Simulation summary

compound, space group, case, expt., method, result
hexagonal BNi6Si2, "P-62m, hexagonal", (10-10)-plane biaxial strain: -0.8%, -, DFT (PBE), computed energy band gap 0.00 eV
hexagonal Fe2P, -, -, saturation moment per atom 0.98 μB (hexagonal), DFT (PBEsol), total magnetic moment per atom 0.92 μ_B/atom